{"formula": "wurtzite Al0.75Sc0.25N alloyed with B at 8.33% of the cation sites", "case": "uniform switching path through layered-hexagonal, (0001) film, ε_biax = +3%, one quasirandom Al32Sc12B4N48 cell", "xc": "HSE06 on r2SCAN+rVV10 geometries", "remark": "not checked against measurements", "ΔEsw (switching barrier) [meV per formula unit]": 119.9}
{"formula": "amorphous Si3N4 with 4.3×10¹⁴ cm⁻² NH2 and 4.3×10¹⁴ cm⁻² NH", "case": "reaction N-H* + TaCl5 → N-TaCl4* + HCl, supercell area 1.16 nm², p_gas = 10 Pa", "xc": "transition-state theory on optB88-vdW//r2SCAN+rVV10", "remark": "r2SCAN+rVV10 missed its lab check on sticking probabilities; includes a surface proton's move; its edge-sharing tetrahedra may be unusually reactive; one patch of a glass that a learned potential made; the slab has a lower form", "Arrhenius activation energy of the surface reaction starting from the adsorbed state at 250 °C [eV]": 0.90, "log k (base 10, k in s⁻¹) for the surface reaction from the adsorbed state at 250 °C": 4.1}
{"formula": "decomposition of surface-bound Al(CH3)I to surface-bound AlI and CH3 on aluminum-terminated Al3Ti(110)", "xc": "r2SCAN+rVV10//rev-vdW-DF2", "remark": "this method puts whole depositions too far uphill", "ΔE_rxn (species adsorbed separately) [eV]": 0.56}
{"formula": "silylated alpha-cristobalite SiO2 (101) surface, 2.4 O-SiMe3 and 2.4 OH per square nanometer", "case": "etch step (*O)Si(CH3)3 + HI(g) → (*O)SiI(CH3)2 + CH4(g) (HI replacing CH3), surface unit cell of 1.63 nm²", "xc": "RPBE//r2SCAN+rVV10", "remark": "r2SCAN+rVV10 missed its lab check on barriers", "Ea from the adsorbed state [eV]": 1.61, "ETS − E_separated reactants [eV]": 1.73, "reverse barrier from the adsorbed products [eV]": 2.39, "overall activation energy with desorption included, taken as the largest climb from any state to a later one [eV]": 1.73}
{"formula": "m-ZrO2(-111) hydroxylated with 4.5 bridging OH nm⁻²", "case": "MoO2Cl2 adsorbed on a full inhibitor layer of aniline (bound by aniline + OH* → C6H6N* + H2O; 2.3 per nm²), less one molecule per cell,, 1.33 nm² surface unit cell", "xc": "rev-vdW-DF2//r2SCAN+rVV10", "remark": "not checked against measurements; includes a rearrangement of the surface", "non-dissociative adsorption energy (negative if bound) [eV]": -1.82}
{"formula": "gas-phase ion-pair formation e⁻ + C5Me5 → C9H12⁺ (SMILES CC1=C(C)C(C)=C(C)[C]1) + CH3⁻ + e⁻", "case": "parent molecule: pentamethylcyclopentadienyl radical", "xc": "ωB97M-V//ωB97X-D3(BJ)", "remark": "not checked against measurements; a ground state's spin is unsure", "reaction threshold energy from thermochemistry at 0 K [eV]": 11.67}
{"formula": "a-InGaZnO (In:Ga:Zn = 1:1:2)", "case": "O atom (bonded to 2 In and 2 Zn; 2.59 Å from the defect) at an O vacancy holding two H (charge 0; as two H on metals; the missing O was bonded to 3 In and 1 Zn; nearest metals In at 2.1 Å, Zn at 2.3 Å, In at 2.5 Å, In at 2.6 Å and Zn at 3.4 Å)", "xc": "r²SCAN", "remark": "not checked against measurements; a learned potential made the glass; includes a lasting rearrangement of the glass; with the core hole its sign may differ", "O 1s BE shift (initial state only) vs. mean O BE of the defect-free film [eV]": 0.34, "initial-state contribution to the O 1s binding energy shift, referenced to the same atom with no defect present [eV]": -0.06}
{"formula": "the gas-phase reaction Hf(MeCp)(OMe)3 → Hf(MeCp)(OMe)2 + OMe", "xc": "a collision-limit estimate on CCSD(T)//PBE0-D3(BJ)", "remark": "not checked against measurements", "upper-bound log10 k(p→∞) at 200 °C, with k in s⁻¹": -33.1, "upper-bound log10 k(p→∞) at 300 °C, with k in s⁻¹": -23.9, "upper-bound log10 k(p→∞) at 400 °C, with k in s⁻¹": -17.4}
{"formula": "a-InGaZnO (In:Ga:Zn = 5:1:3)", "case": "96 O atoms, pristine, quenched model 1", "xc": "r²SCAN", "remark": "not checked against measurements; a learned potential made the glass", "initial-state O 1s BE shift vs. the overall O mean, averaged over the 23 atoms with 3 In and 1 Zn nearest neighbors [eV]": 0.01, "initial-state O 1s core-level shift (CLS) from the mean binding energy of all O sites, averaged over the 11 with 4 In nearest neighbours [eV]": -0.08, "site-averaged initial-state O 1s core-electron binding energy (CEBE) shift in the 1 In + 1 Ga + 1 Zn coordination environment (5 sites, zero at the mean of all O) [eV]": -0.06, "site-averaged initial-state O 1s core-electron binding energy (CEBE) shift in the 1 In + 1 Ga + 2 Zn coordination environment (5 sites, zero at the mean of all O) [eV]": 0.03, "initial-state O 1s BE shift vs. the overall O mean, averaged over the 4 atoms with 1 In and 3 Zn nearest neighbors [eV]": 0.01}
{"formula": "reaction Mo(N(CH3)2)N* → MoN* + N(CH3)2* on Mo/N-terminated β-Mo2N(001)", "xc": "optB88-vdW//rev-vdW-DF2", "remark": "the same calculation in rev-vdW-DF2 missed its lab check", "activation barrier relative to the adsorbed reactant [eV]": 1.19}
{"formula": "P6_3mc ZnS", "case": "at the equilibrium lattice parameters", "xc": "r2SCAN+rVV10", "remark": "not checked against measurements", "c-axis longitudinal speed of sound under open-circuit conditions [km s⁻¹]": 6.11}
{"formula": "gas-phase fragmentation of the WO2I2⁻ anion to O⁻ and neutral WOI2", "xc": "ωB97M-V//ωB97X-D3(BJ)", "remark": "not checked against measurements; unsure, as CCSD(T) disagrees", "ΔE of dissociation at 0 K [eV]": 7.93}
{"formula": "NTi", "sg": "#225", "case": "under (111)[-1-12] shear, all other stress components relaxed", "xc": "RPBE", "remark": "the same calculation in r2SCAN missed its lab check; in r2SCAN an instability sets in before the peak", "theoretical strength in shear τth (first local maximum of the Cauchy stress) [GPa]": 26.0}
{"formula": "gas-phase ion-pair dissociation e⁻ + PtCl(CO) → Pt(CO)⁺ + Cl⁻ + e⁻", "xc": "ωB97M-V//ωB97X-D3(BJ)", "remark": "not checked against measurements", "reaction threshold energy from thermochemistry at 0 K [eV]": 8.61}
{"formula": "gaseous Sb(iPr)Cl2⁻", "case": "doublet, anion of: dichloro(isopropyl)antimony", "xc": "ωB97X-D3(BJ)", "q_Hirshfeld(Sb) [e]": 0.16, "net charge on the isopropyl ligand from Hirshfeld population analysis [e]": -0.25, "minimum Hirshfeld charge on a single Cl atom [e]": -0.47, "most positive Cl net atomic charge by Hirshfeld partitioning [e]": -0.44, "Sb Hirshfeld spin population": 0.83, "Hirshfeld spin population on the isopropyl ligand": 0.07}
{"formula": "Ge-alloyed polar Pca2₁ Hf0.5Zr0.5O2 with Ge on 6.25% of cation sites", "case": "(001) film with εxx = εyy = 0% in the film plane, one quasirandom Hf15Zr15Ge2O64 supercell, monodomain, index 1 for the long axis, index 3 for the polarization direction relative to fluorite", "xc": "GGA-PBEsol", "remark": "not checked against measurements", "second-order elastic constant C44 [GPa]": 80, "second-order elastic constant C55 [GPa]": 67, "second-order elastic constant C66 [GPa]": 107}
{"formula": "substitutional N at the O site in amorphous InGaZnO4", "case": "oxygen position formerly bound to one gallium (1.83 Å) and three indium atoms (2.11, 2.18, 2.27 Å)", "xc": "DD-PBE0", "remark": "a learned potential made the glass; not checked against measurements, and a related check on crystals missed; a single hole may be bound too weakly; one site in one model", "effective correlation energy U [eV]": -0.59}
{"formula": "diamond cubic Si", "sg": "Fd-3m", "case": "B on Si's site next to Zn on Si's site, net spin 1 μB at charge 0 and 0 μB at charge -1", "xc": "HISS", "remark": "the spin is unsure; such barriers missed their lab check, and real ones can be far lower", "Marcus barrier for electron capture in charge state 0 [eV]": 1.22, "activation barrier for capture of a hole at charge -1, Marcus model [eV]": 0.05}
{"formula": "zincblende GaSb", "sg": "#216", "case": "Si_Sb defect", "xc": "r2SCAN+rVV10", "Bader charge on Si for defect charge state q = -1 [e]": -0.19}
{"formula": "fluorinated α-Al2O3(0001), with 10.2 F per nm²", "case": "reaction Al(OCH3)2* + F* + Si(CH3)3(OCH3)(g) → Al(OCH3)3* + SiF(CH3)3(g) at a top Al atom (originally bonded to 3 F and 3 O), in a rebuilt form of the surface, 1.37 nm² cell", "xc": "HSE06-D3(BJ)//r2SCAN+rVV10", "remark": "not checked against measurements; the starting site has a lower form; the surface has many rebuilt forms, and lower ones may exist", "ΔE of ligand uptake [eV]": -0.48}
{"formula": "reaction of [Ga(H2O)6]³⁺ with C3H4N2 in water to yield [Ga(C3H4N2)(H2O)5]³⁺ and H2O", "case": "ligand, in any protonation state: pyrazole", "xc": "r2SCAN-D4/SMD//B3LYP-D4 with 12 explicit outer waters", "remark": "the same calculation in ωB97M-V/SMD missed its lab check; the method's mean absolute error on like measurements is 1.9 log units", "log K for binding at 25 °C": 1.8}
{"formula": "(CH3)3SiCl* on an otherwise adsorbate-free Ir(111) facet", "case": "molecular adsorption, coverage 0.98 nm⁻²", "xc": "r2SCAN+rVV10", "remark": "at best metastable, as a reacted form is lower in r2SCAN+rVV10", "shortest bond from adsorbate Cl to surface Ir [angstrom]": 2.58, "largest change in silicon-chlorine bond length on adsorption [angstrom]": 0.063, "largest change in silicon-carbon bond length on adsorption [angstrom]": -0.010}
{"formula": "bond-breaking step that turns adsorbed CHNH into adsorbed HCN plus hydrogen adatom on Al/Rh-terminated RhAl(110)", "xc": "r2SCAN+rVV10//rev-vdW-DF2", "remark": "the same calculation in rev-vdW-DF2 missed its lab check; further bonds break past the saddle", "activation barrier relative to the adsorbed reactant [eV]": 1.63}
{"formula": "gas-phase reaction Hf(NEtMe)4 + NH3 → Hf(NH2)(NEtMe)3 + HNEtMe", "xc": "transition-state theory on PBE0-D3(BJ)", "remark": "not checked against measurements; the saddle lies below the separated products; the barrier from the reactants' complex may be much higher", "log10 of the effective first-order rate constant in s⁻¹ for 100 Pa of coreactant at 200 °C": 0.9, "log10 of the effective first-order rate constant in s⁻¹ for 100 Pa of coreactant at 300 °C": 1.1, "log10 of the effective first-order rate constant in s⁻¹ for 100 Pa of coreactant at 400 °C": 1.3}
{"formula": "NTa2", "sg": "#162", "case": "Cl_i defect, lowest-energy site, Cl kicks out N and occupies its site, Cl coordinated by 6 Ta and 1 N, host N displaced off-lattice", "xc": "r²SCAN", "shortest chlorine-tantalum distance [angstrom]": 2.32, "shortest chlorine-nitrogen distance [angstrom]": 2.67, "d(Cl–V_N) with the vacancy at the nearest ideal N site [angstrom]": 0.21}
{"formula": "NiAl (CsCl structure) Σ3 (112)[1-10] STGB containing interstitial O", "case": "solute coverage 1.24 atoms/nm²", "xc": "GGA-PBEsol", "remark": "not checked against measurements", "E_seg (best site, relative to the matching site in bulk NiAl, negative if bound) [eV]": -0.95}
{"formula": "one V atom on free-standing pristine monolayer 1T-SnS2", "case": "where it lands, in a periodic sheet of 48 atoms", "xc": "r2SCAN+rVV10", "remark": "the spin state depends on the k-mesh", "absolute HOMO level on the vacuum scale, atom side [eV]": -5.25, "LUMO energy relative to the vacuum level on the atom's side [eV]": -5.04}
{"formula": "N adatom overlayer on Si-terminated TiSi2(111) (C54 phase)", "case": "1.36 nm² surface supercell", "xc": "r2SCAN+rVV10//rev-vdW-DF2", "remark": "not checked against measurements; the surface itself rearranges; at best metastable in rev-vdW-DF2; lies above a mixture of thinner and denser layers in rev-vdW-DF2", "integral formation energy per adsorbate at 11.0 nm⁻², referred to gaseous N2 [eV]": -1.26}
{"formula": "(001)Si/SiO2 structure (model no. 2)", "case": "Si atom (bonded to 3 O at 1.61 to 1.65 Å and 1 Si at 2.56 Å; 1.3 Å from the defect's centre; 1.5 Å into the amorphous SiO2 from the interface) at an O vacancy (charge 0; 0.2 Å into the amorphous SiO2 from the interface) in a stack", "xc": "PBEsol ΔSCF on HSE06 geometries", "remark": "atoms' shifts narrowly missed their lab check; one small model of the interface; the frozen core made Si's shifts 12% too large in test molecules", "Si 2p chemical shift relative to the same atom in the absence of the defect [eV]": -0.84, "initial-state term of ΔEB(Si 2p) relative to the same atom in the defect-free model [eV]": 0.14, "final-state contribution to the Si 2p core-level shift relative to the same atom without the defect [eV]": -0.98}
{"formula": "gas-phase dissociation Sn(OMe)⁻ → Sn⁻ + OCH3", "xc": "ωB97M-V//ωB97X-D3(BJ)", "remark": "not checked against measurements", "ΔE of dissociation at 0 K [eV]": 2.86}
{"formula": "bare Cu(111) surface", "case": "surface Cu atom (bonded to 9 Cu, and to O of the adsorbate; 0.1 Å above the adsorbate-free surface's top heavy atom) beside intact adsorbed EtOH, areal coverage of 1.14 per square nanometer", "xc": "r2SCAN+rVV10", "lower end of the Cu–Cu bond-length range [angstrom]": 2.54, "longest Cu–Cu bond length [angstrom]": 2.56, "interatomic distance of the Cu-O bond (substrate to adsorbate) [angstrom]": 2.15}
{"formula": "reaction H2* + F* → HF* + H* on Mo/Si-terminated tetragonal MoSi2(110)", "xc": "harmonic transition-state theory on r2SCAN+rVV10//rev-vdW-DF2", "remark": "the same calculation in rev-vdW-DF2 missed its lab check on barriers", "common logarithm of the rate constant of the forward reaction in s⁻¹ per site, at 200 °C and unit coverages": -0.3, "common logarithm of the rate constant of the forward reaction in s⁻¹ per site, at 300 °C and unit coverages": 1.9, "common logarithm of the rate constant of the forward reaction in s⁻¹ per site, at 400 °C and unit coverages": 3.4, "log10(k_rev/s⁻¹) at 300 °C, per site at unit coverages": 10.9}